First-principles data

MS-B86bl predicts that Lu2NaNbO6 in R3 (R3 atomic arrangement with 12% mixed pairs) (remark: doubtful: it includes the strain energy of another functional's geometry) has a relative energy taking the R3 atomic ordering with 100% unlike-species pairs as zero of 115.4 meV per atom.